Computed values

crystal, case, theory, remark, longitudinal sound speed along c at open circuit [km/s]
wurtzite Ga₀.₇₅Sc₀.₂₅N with 16.7% Y on the cation sublattice, "zero stress, one Ga₂₈Sc₁₂Y₈N₄₈ special quasirandom structure (SQS)", HSE06, not checked against measurements, 6.62